PBE predicts that an Al<sub>Ni</sub> center (site 1 of 2) in tetragonal CoNi<sub>3</sub>Si<sub>8</sub> (P4/mmm) (on 1 of 12 sublattice sites) has a substitution energy of 2.7 eV.

LDA predicts that a (100)-oriented C49-titanium disilicide surface (8.9 Å thick film) has a surface energy of 2.4 J/m².

r²SCAN gives a Ge<sub>As</sub> center in cubic Nb<sub>3</sub>As (Pm-3n) (dopant: Ge, 12.5%) a lattice constant a of 5.126 Å, a mean distance from the doped site to its 12 nearest neighbours of 2.868 Å and a change in volume per atom of 0.172 %.

PBEsol gives a (100)-oriented monoclinic ordered Hf<sub>0.5</sub>Ti<sub>0.5</sub>O<sub>2</sub> surface (C2/m) (10.0 Å thick film) a surface energy of 1.3 J/m².

PBE+D3(BJ) gives tetragonal ordered Mo<sub>0.75</sub>W<sub>0.25</sub>Se<sub>3</sub> (P4) a volume of 27 Å³ per atom.

PBEsol predicts that the (001) surface of rock-salt LaAs (Fm-3m) (9.3 Å film) (remark: doubtful: it includes the strain energy of another functional's geometry) has a surface energy of 0.7 J/m².

PBE predicts that YScInN3 (Imm2) (under -1% of biaxial strain in the (100) plane) has a lattice constant a of 3.311 Å, a lattice constant b of 3.359 Å and a lattice constant c of 14.03 Å.

r²SCAN predicts that a nanosheet of ZrTiSnSe<sub>6</sub> has an electron affinity of 5.4 eV.